We ran LDA on the (110) surface of B2 NiAl (space group Pm-3m) (8.2 Å film) (remark: doubtful: it includes the strain energy of another functional's geometry) and found that its surface energy is 1.99 J/m².

We ran SevenNet-l3i5 (machine-learned potential) on the (110) surface of Mo2CoNi (space group Pmmm) (4.3 Å film) and found that its surface energy is 1.72 J/m².